Relaxed structures from a DFT study of Sn at the coincidence interface of Ru(0001) with O-terminated α-quartz SiO2(0001)

They can include metastable forms and reference structures, such as a clean host or a free molecule. Learned potentials proposed many of the starting structures, and made any amorphous part.

A periodic cell (O48Ru90Si20Sn), relaxed in r2SCAN with the first 25 atoms held:
159
Lattice="9.4652 2.342 0 -6.7608 7.0261 0 0.3336 -0.0335 25.4261" pbc="T T T"
Si 2.09 1.326 21.896
Si 6.592 3.058 21.914
Si 3.557 6.033 21.892
Si -1.089 5.077 21.99
O 6.552 4.449 22.728
O 3.452 4.636 22.679
O 1.813 2.608 22.83
O -4.709 7.048 22.891
O 6.249 1.89 23.028
O -1.665 6.231 23.013
O 3.222 7.204 22.991
O -0.812 3.856 23.058
Ru -3.401 7.061 24.588
Ru -0.599 7.055 24.646
Ru 7.449 2.318 24.739
Ru -0.624 2.4 24.715
Ru 2.076 2.408 24.726
Ru 4.856 2.367 24.683
Ru -1.95 4.682 24.677
Ru 0.694 4.678 24.705
Ru 3.458 4.68 24.659
Ru 6.185 4.686 24.655
Ru 2.101 7.044 24.679
Ru -5.979 7.071 24.673
Ru 4.692 7.06 24.674
Ru 1.769 0.83 1.288
Ru -2.314 3.175 1.3
Ru 0.407 3.172 1.324
Ru 3.121 3.177 1.303
Ru 5.812 3.197 1.316
Ru 8.528 3.173 1.294
Ru -3.655 5.536 1.263
Ru -0.955 5.538 1.28
Ru 1.756 5.516 1.277
Ru 4.466 5.523 1.278
Ru -2.295 7.855 1.274
Ru 0.404 7.859 1.324
Ru 3.094 7.869 1.307
Ru -0.943 2.396 3.44
Ru 1.777 2.397 3.428
Ru 4.468 2.396 3.424
Ru 7.18 2.405 3.437
Ru -2.303 4.746 3.412
Ru 0.419 4.748 3.419
Ru 3.12 4.741 3.434
Ru 5.811 4.749 3.43
Ru -6.346 7.089 3.432
Ru -3.637 7.081 3.421
Ru -0.943 7.085 3.442
Ru 1.765 7.073 3.425
Ru 4.475 7.081 3.423
Ru 1.782 0.829 5.564
Ru -2.286 3.176 5.562
Ru 0.426 3.175 5.561
Ru 3.132 3.178 5.565
Ru 5.828 3.171 5.589
Ru 8.539 3.174 5.562
Ru -3.634 5.521 5.579
Ru -0.931 5.517 5.564
Ru 1.775 5.515 5.576
Ru 4.478 5.52 5.571
Ru -2.281 7.857 5.569
Ru 0.422 7.859 5.565
Ru 3.131 7.857 5.573
Ru -0.916 2.399 7.696
Ru 1.785 2.384 7.691
Ru 4.497 2.383 7.718
Ru 7.188 2.391 7.697
Ru -2.266 4.737 7.698
Ru 0.431 4.728 7.689
Ru 3.142 4.737 7.716
Ru 5.835 4.72 7.704
Ru -6.313 7.084 7.704
Ru -3.62 7.08 7.71
Ru -0.927 7.08 7.715
Ru 1.785 7.074 7.689
Ru 4.503 7.071 7.712
Ru -2.271 3.157 9.801
Ru 0.429 3.155 9.814
Ru 3.157 3.187 9.831
Ru 8.55 3.184 9.8
Ru -3.598 5.54 9.848
Ru -0.914 5.528 9.804
Ru 1.786 5.511 9.825
Ru 0.436 7.846 9.802
Ru 3.143 7.851 9.788
Ru 1.823 0.823 9.857
Ru 5.842 3.142 9.867
Ru 4.488 5.504 9.851
Ru -2.253 7.848 9.882
Ru -6.382 7.023 11.796
Ru 4.49 7.14 11.825
Ru -0.899 2.397 11.851
Ru 1.814 2.432 11.859
Ru 7.284 2.422 11.885
Ru 4.456 2.516 11.934
Ru -2.28 4.644 11.868
Ru 0.488 4.705 11.86
Ru 3.107 4.716 11.904
Ru 5.889 4.772 11.89
Ru 1.849 7.02 11.868
Ru -3.75 6.984 12.06
Sn -0.863 7.03 12.431
O 4.287 1.032 13.487
O 1.568 5.431 13.499
O 2.039 9.101 13.541
O -3.079 3.593 13.569
O 3.339 3.267 13.678
O -4.549 5.746 13.696
O -0.821 2.337 13.801
O -0.179 7.159 14.361
Si -0.485 0.981 14.598
Si -3.78 4.624 14.617
Si 4.131 2.22 14.654
Si 0.854 6.05 14.863
O 1.011 1.153 15.179
O 5.533 2.822 15.168
O -2.602 5.286 15.504
O 4.651 6.157 15.562
O 0.054 4.901 15.693
O 2.064 6.626 15.758
O 3.414 1.6 15.939
O 8.059 2.974 15.864
Si 6.584 2.642 16.394
Si 1.926 1.289 16.489
Si -1.366 4.88 16.477
Si 3.364 6.068 16.532
O 3.107 4.539 16.996
O -0.224 8.185 17.009
O -1.586 3.396 17.059
O -4.841 6.932 17.293
O 1.526 2.497 17.488
O 6.301 3.693 17.591
O -1.353 5.929 17.706
O 3.57 6.954 17.854
Si 2.316 3.737 18.168
Si 7.164 4.899 18.24
Si -0.778 7.33 18.254
Si -5.478 6.034 18.47
O 1.233 4.669 18.919
O 4.796 1.103 18.971
O 6.094 5.822 19.003
O 2.656 9.049 19.082
O -1.173 2.04 19.275
O 3.362 3.249 19.286
O 0.413 7.088 19.321
O -4.332 5.839 19.596
Si 4.315 2.202 20.04
Si 1.157 5.846 20.028
Si -0.43 0.872 20.104
Si -3.56 4.548 20.187
O 2.625 6.215 20.576
O 0.962 1.368 20.739
O 5.551 3.012 20.682
O -2.101 4.902 20.767
O 3.541 1.407 21.205
O 8.06 2.727 21.298
O 0.339 5.421 21.351
O 5.061 6.29 21.399

A periodic cell (O48Ru90Si20Sn), relaxed in r2SCAN with the first 25 atoms held:
159
Lattice="9.4652 2.342 0 -6.7608 7.0261 0 0.3336 -0.0335 25.4261" pbc="T T T"
Si 2.09 1.326 21.896
Si 6.592 3.058 21.914
Si 3.557 6.033 21.892
Si -1.089 5.077 21.99
O 6.552 4.449 22.728
O 3.452 4.636 22.679
O 1.813 2.608 22.83
O -4.709 7.048 22.891
O 6.249 1.89 23.028
O -1.665 6.231 23.013
O 3.222 7.204 22.991
O -0.812 3.856 23.058
Ru -3.401 7.061 24.588
Ru -0.599 7.055 24.646
Ru 7.449 2.318 24.739
Ru -0.624 2.4 24.715
Ru 2.076 2.408 24.726
Ru 4.856 2.367 24.683
Ru -1.95 4.682 24.677
Ru 0.694 4.678 24.705
Ru 3.458 4.68 24.659
Ru 6.185 4.686 24.655
Ru 2.101 7.044 24.679
Ru -5.979 7.071 24.673
Ru 4.692 7.06 24.674
Ru 1.758 0.838 1.288
Ru -2.321 3.183 1.297
Ru 0.397 3.18 1.319
Ru 3.113 3.184 1.303
Ru 5.804 3.207 1.316
Ru 8.518 3.182 1.293
Ru -3.665 5.544 1.262
Ru -0.965 5.544 1.285
Ru 1.75 5.524 1.279
Ru 4.458 5.529 1.279
Ru -2.305 7.862 1.277
Ru 0.395 7.867 1.326
Ru 3.083 7.875 1.309
Ru 0.395 0.082 3.428
Ru 1.752 2.411 3.425
Ru 4.445 2.413 3.43
Ru 7.158 2.425 3.438
Ru -2.322 4.76 3.413
Ru 0.396 4.762 3.418
Ru 3.099 4.756 3.433
Ru 5.792 4.764 3.426
Ru -3.659 7.101 3.427
Ru -0.963 7.1 3.43
Ru 1.742 7.091 3.429
Ru 4.454 7.097 3.42
Ru -0.963 2.414 3.458
Ru 1.747 0.86 5.585
Ru -2.319 3.205 5.563
Ru 0.391 3.205 5.569
Ru 3.1 3.204 5.566
Ru 5.794 3.203 5.592
Ru 8.505 3.199 5.566
Ru -0.964 5.545 5.579
Ru 1.743 5.544 5.566
Ru 4.444 5.549 5.564
Ru -3.672 5.551 5.562
Ru -2.315 7.887 5.567
Ru 0.384 7.882 5.561
Ru 3.096 7.885 5.573
Ru 0.401 0.093 7.689
Ru -0.967 2.429 7.699
Ru 1.744 2.42 7.696
Ru 4.452 2.421 7.731
Ru 7.141 2.427 7.698
Ru -2.314 4.776 7.69
Ru 0.377 4.776 7.691
Ru 3.101 4.77 7.712
Ru 5.786 4.759 7.693
Ru -3.663 7.125 7.723
Ru -0.98 7.116 7.718
Ru 1.732 7.119 7.702
Ru 4.444 7.107 7.706
Ru -2.319 3.197 9.778
Ru 0.368 3.185 9.782
Ru 3.115 3.228 9.838
Ru 8.496 3.234 9.784
Ru 4.43 5.549 9.841
Ru -3.68 5.583 9.828
Ru 1.761 5.554 9.801
Ru 0.359 7.882 9.83
Ru 3.08 7.887 9.795
Ru 1.767 0.867 9.867
Ru 5.793 3.198 9.884
Ru -0.979 5.578 9.852
Ru -2.328 7.89 9.904
Ru 0.353 0.051 11.826
Ru -2.35 4.734 11.841
Ru 0.431 4.769 11.807
Ru 1.673 7.117 11.83
Ru 4.43 7.184 11.837
Ru 1.757 2.435 11.863
Ru 7.214 2.44 11.89
Ru 3.017 4.754 11.918
Ru 5.751 4.828 11.901
Ru 4.422 2.571 11.953
Ru -3.751 7.012 12.038
Ru -0.856 7.076 11.999
Sn -0.955 2.489 12.362
O -2.222 7.991 13.378
O 8.958 2.195 13.64
O -3.026 3.651 13.553
O 1.553 4.559 13.582
O 0.485 6.939 13.645
O -4.542 5.745 13.696
O 3.965 3.339 13.818
O -0.838 2.363 14.363
Si -3.717 4.675 14.617
Si 1.058 5.744 14.607
Si 4.564 2.098 14.651
Si -0.249 0.946 14.823
O 1.326 1.145 15.145
O 6.062 2.469 15.125
O 2.275 6.382 15.44
O -2.569 5.408 15.482
O 4.848 6.142 15.62
O 0.007 5.132 15.659
O 3.741 1.565 15.929
O 8.501 2.714 16.155
Si 2.222 1.331 16.465
Si 6.944 2.48 16.49
Si -1.366 4.974 16.48
Si 3.479 6.071 16.459
O -1.55 3.473 17.038
O 3.307 4.608 17.108
O -0.001 8.056 17.141
O 1.735 2.579 17.373
O -4.651 7.038 17.365
O 6.492 3.646 17.52
O 3.492 7.132 17.659
O -1.395 5.95 17.768
Si -2.231 2.579 18.199
Si 2.405 3.807 18.182
Si -0.777 7.321 18.338
Si -5.446 6.104 18.413
O 1.258 4.737 18.848
O 4.792 1.202 18.909
O 6.109 5.775 18.976
O 2.689 9.104 19.05
O -1.103 2.109 19.259
O 3.32 3.295 19.395
O 0.304 7.072 19.508
O -4.356 5.774 19.561
Si -0.414 0.906 20.087
Si 4.304 2.218 20.059
Si 1.152 5.819 20.056
Si -3.558 4.509 20.163
O 2.621 6.215 20.576
O 0.973 1.382 20.739
O 5.545 3.016 20.694
O -2.109 4.901 20.765
O 3.548 1.374 21.202
O 8.054 2.756 21.262
O 0.371 5.304 21.367
O 5.061 6.261 21.38

A slab (O48Ru90Si20Sn), relaxed in r2SCAN with the first 25 atoms held:
159
Lattice="9.4652 2.342 0 -6.7608 7.0261 0 0 0 37.14" pbc="T T F"
Si 2.09 1.326 15.209
Si 6.592 3.058 15.228
Si 3.557 6.033 15.206
Si -1.089 5.077 15.303
O 6.552 4.449 16.041
O 3.452 4.636 15.992
O 1.813 2.608 16.143
O -4.709 7.048 16.205
O 6.249 1.89 16.342
O -1.665 6.231 16.326
O 3.222 7.204 16.305
O -0.812 3.856 16.372
Ru -3.401 7.061 17.901
Ru -0.624 2.4 18.028
Ru 2.076 2.408 18.04
Ru 4.856 2.367 17.996
Ru -1.95 4.682 17.99
Ru 0.694 4.678 18.018
Ru 3.458 4.68 17.973
Ru 6.185 4.686 17.969
Ru 2.101 7.044 17.993
Ru -5.979 7.071 17.987
Ru -0.599 7.055 17.959
Ru 4.692 7.06 17.988
Ru 7.449 2.318 18.052
O -1.026 1.63 6.496
O 3.567 2.67 6.602
O -4.175 4.889 6.57
O 0.579 6.056 6.556
O -0.002 7.231 7.495
O -1.491 2.721 7.588
O 3.101 3.805 7.647
O -4.783 6.007 7.563
Si -0.611 1.43 8.046
Si 4.046 2.577 8.146
Si -3.844 4.816 8.15
Si 0.901 6.044 8.141
O 0.889 1.581 8.556
O 5.558 2.835 8.574
O -2.418 5.2 8.749
O 2.344 6.384 8.729
O 8.151 2.682 8.996
O 4.934 6.062 9.121
O 3.422 1.507 9.178
O 0.187 5.009 9.153
Si 6.695 2.539 9.674
Si 1.922 1.339 9.765
Si -1.274 4.869 9.83
Si 3.469 5.97 9.803
O -0.182 8.071 10.274
O -1.435 3.367 10.4
O 3.212 4.479 10.377
O -4.975 6.909 10.442
O 1.65 2.446 10.917
O 6.556 3.591 10.898
O -1.413 5.908 11.067
O 3.397 6.969 11.069
Si 2.361 3.744 11.55
Si -2.2 2.537 11.561
Si -0.809 7.32 11.563
Si -5.544 6.023 11.675
O 1.246 4.711 12.205
O -1.982 8.206 12.212
O 6.137 5.782 12.27
O 2.642 9.064 12.37
O -1.114 2.093 12.666
O 3.358 3.323 12.734
O -4.344 5.785 12.747
O 0.351 7.098 12.671
Si 1.144 5.862 13.34
Si -0.417 0.859 13.432
Si 4.316 2.205 13.368
Si -3.562 4.538 13.433
O 2.6 6.241 13.905
O 0.984 1.334 14.049
O 5.573 2.991 13.991
O -2.129 4.923 14.083
O 3.552 1.375 14.518
O 8.068 2.718 14.623
O 5.039 6.295 14.644
O 0.337 5.391 14.655
Ru -0.609 0.802 20.036
Ru 2.095 0.803 20.024
Ru -1.986 3.145 20.043
Ru 3.447 3.147 20.043
Ru -3.328 5.505 20.006
Ru -0.629 5.507 20.025
Ru 2.084 5.485 20.018
Ru 4.794 5.493 20.021
Ru -1.968 7.827 20.02
Ru 3.418 7.838 20.049
Ru 0.734 3.143 20.059
Ru 6.14 3.169 20.056
Ru 0.732 7.831 20.069
Ru -0.623 2.369 22.181
Ru 2.091 2.372 22.189
Ru 4.783 2.37 22.168
Ru 7.498 2.381 22.186
Ru -1.985 4.72 22.156
Ru 0.739 4.718 22.164
Ru 3.436 4.715 22.172
Ru 6.13 4.723 22.173
Ru 2.083 7.047 22.174
Ru -6.029 7.065 22.175
Ru -3.32 7.058 22.161
Ru -0.624 7.057 22.171
Ru 4.788 7.054 22.163
Ru -0.619 0.813 24.329
Ru 2.087 0.812 24.32
Ru -1.974 3.155 24.316
Ru 0.732 3.153 24.32
Ru 3.434 3.155 24.316
Ru 6.139 3.153 24.321
Ru -3.327 5.498 24.312
Ru -0.623 5.497 24.309
Ru 2.082 5.495 24.33
Ru 4.786 5.501 24.315
Ru -1.975 7.836 24.33
Ru 0.73 7.838 24.319
Ru 3.435 7.836 24.319
Ru -0.622 2.374 26.45
Ru 4.787 2.374 26.447
Ru -1.973 4.717 26.447
Ru 0.73 4.716 26.446
Ru 6.139 4.717 26.447
Ru -6.029 7.06 26.449
Ru -3.325 7.058 26.448
Ru 4.786 7.059 26.449
Ru 2.083 2.375 26.468
Ru 7.495 2.378 26.459
Ru 3.434 4.716 26.451
Ru -0.629 7.059 26.454
Ru 2.086 7.053 26.454
Ru -0.619 0.812 28.596
Ru 2.083 0.82 28.562
Ru -1.973 3.159 28.583
Ru 0.734 3.151 28.561
Ru 3.429 3.153 28.56
Ru 6.14 3.154 28.585
Ru -3.33 5.497 28.585
Ru -0.622 5.498 28.584
Ru 2.079 5.495 28.595
Ru 4.789 5.494 28.582
Ru -1.975 7.842 28.598
Ru 0.73 7.839 28.579
Ru 3.432 7.839 28.586
Ru 7.47 2.38 30.638
Ru 6.172 4.704 30.627
Ru -1.982 4.754 30.628
Ru -0.619 7.037 30.637
Ru 4.758 7.034 30.628
Ru 2.099 7.075 30.637
Ru -0.692 2.368 30.653
Ru 4.854 2.377 30.655
Ru 0.695 4.772 30.652
Ru 3.462 4.779 30.654
Ru -6.064 7.001 30.653
Ru -3.287 7.005 30.653
Sn 2.082 2.375 31.112

A slab (O48Ru91Si20Sn), relaxed in r2SCAN with the first 25 atoms held:
160
Lattice="9.4652 2.342 0 -6.7608 7.0261 0 0 0 37.14" pbc="T T F"
Si 2.09 1.326 15.209
Si 6.592 3.058 15.228
Si 3.557 6.033 15.206
Si -1.089 5.077 15.303
O 6.552 4.449 16.041
O 3.452 4.636 15.992
O 1.813 2.608 16.143
O -4.709 7.048 16.205
O 6.249 1.89 16.342
O -1.665 6.231 16.326
O 3.222 7.204 16.305
O -0.812 3.856 16.372
Ru -3.401 7.061 17.901
Ru -0.624 2.4 18.028
Ru 2.076 2.408 18.04
Ru 4.856 2.367 17.996
Ru -1.95 4.682 17.99
Ru 0.694 4.678 18.018
Ru 3.458 4.68 17.973
Ru 6.185 4.686 17.969
Ru 2.101 7.044 17.993
Ru -5.979 7.071 17.987
Ru -0.599 7.055 17.959
Ru 4.692 7.06 17.988
Ru 7.449 2.318 18.052
O -1.027 1.628 6.493
O 3.565 2.668 6.601
O -4.173 4.887 6.568
O 0.579 6.058 6.554
O -0.005 7.23 7.495
O -1.49 2.72 7.585
O 3.099 3.804 7.644
O -4.784 6.005 7.559
Si -0.612 1.428 8.043
Si 4.043 2.577 8.145
Si -3.845 4.815 8.149
Si 0.899 6.043 8.14
O 0.887 1.578 8.554
O 5.556 2.835 8.573
O -2.42 5.199 8.749
O 2.342 6.383 8.73
O 8.148 2.682 8.994
O 4.932 6.061 9.119
O 3.42 1.506 9.178
O 0.185 5.006 9.15
Si 6.693 2.539 9.672
Si 1.92 1.338 9.764
Si -1.274 4.867 9.828
Si 3.467 5.969 9.803
O -0.184 8.07 10.272
O -1.437 3.365 10.399
O 3.21 4.478 10.376
O -4.975 6.908 10.441
O 1.647 2.445 10.915
O 6.554 3.59 10.898
O -1.411 5.905 11.067
O 3.397 6.967 11.069
Si 2.36 3.742 11.548
Si -2.201 2.536 11.561
Si -0.808 7.318 11.562
Si -5.544 6.021 11.674
O 1.246 4.707 12.206
O -1.981 8.202 12.214
O 6.137 5.781 12.27
O 2.643 9.062 12.37
O -1.114 2.091 12.665
O 3.359 3.319 12.73
O -4.344 5.784 12.746
O 0.355 7.097 12.667
Si 1.145 5.861 13.339
Si -0.416 0.859 13.432
Si 4.317 2.203 13.368
Si -3.562 4.538 13.433
O 2.601 6.241 13.905
O 0.984 1.334 14.049
O 5.572 2.99 13.991
O -2.129 4.922 14.083
O 3.552 1.375 14.518
O 8.068 2.718 14.623
O 5.039 6.295 14.645
O 0.337 5.394 14.655
Ru -0.611 0.801 20.036
Ru 2.095 0.8 20.028
Ru -1.986 3.144 20.041
Ru 3.448 3.148 20.046
Ru -3.329 5.505 20.004
Ru -0.628 5.507 20.025
Ru 2.084 5.486 20.018
Ru 4.794 5.492 20.017
Ru -1.968 7.825 20.02
Ru 3.419 7.838 20.049
Ru 0.734 3.143 20.063
Ru 6.14 3.169 20.056
Ru 0.732 7.831 20.069
Ru -0.625 2.369 22.184
Ru 2.091 2.371 22.173
Ru 4.784 2.37 22.17
Ru 7.498 2.382 22.185
Ru -1.985 4.718 22.158
Ru 0.738 4.717 22.168
Ru 3.439 4.716 22.179
Ru 6.128 4.725 22.179
Ru 2.083 7.047 22.172
Ru -6.028 7.063 22.178
Ru -3.321 7.058 22.165
Ru -0.624 7.057 22.169
Ru 4.79 7.053 22.17
Ru -0.619 0.813 24.317
Ru 2.086 0.809 24.321
Ru -1.972 3.157 24.321
Ru 0.73 3.154 24.319
Ru 3.437 3.154 24.32
Ru 6.137 3.154 24.325
Ru -3.327 5.497 24.317
Ru -0.624 5.494 24.311
Ru 2.084 5.495 24.321
Ru 4.786 5.499 24.321
Ru -1.974 7.837 24.318
Ru 0.731 7.838 24.317
Ru 3.434 7.835 24.325
Ru 4.788 2.372 26.45
Ru -1.972 4.718 26.448
Ru 0.727 4.716 26.45
Ru -0.62 7.057 26.444
Ru 2.082 7.059 26.448
Ru -0.62 2.373 26.456
Ru 2.081 2.373 26.454
Ru 7.493 2.371 26.456
Ru 3.441 4.718 26.461
Ru 6.136 4.72 26.456
Ru -6.029 7.06 26.456
Ru -3.324 7.06 26.452
Ru 4.786 7.053 26.458
Ru -0.622 0.814 28.589
Ru 2.082 0.812 28.589
Ru -1.973 3.16 28.583
Ru 0.734 3.155 28.589
Ru 3.438 3.152 28.584
Ru 6.14 3.151 28.583
Ru -3.321 5.501 28.583
Ru -0.62 5.502 28.595
Ru 2.078 5.499 28.58
Ru 4.788 5.496 28.598
Ru -1.968 7.835 28.596
Ru 0.726 7.837 28.595
Ru 3.431 7.836 28.586
Ru -0.632 2.384 30.636
Ru 2.095 2.38 30.636
Ru 4.79 2.373 30.638
Ru 7.497 2.383 30.639
Ru -1.974 4.721 30.638
Ru 0.734 4.706 30.638
Ru -6.032 7.046 30.636
Ru -3.333 7.06 30.637
Ru -0.622 7.06 30.638
Ru 2.082 7.058 30.638
Ru 3.361 4.677 30.663
Ru 6.211 4.674 30.663
Ru 4.79 7.142 30.663
Sn 4.785 5.494 32.792
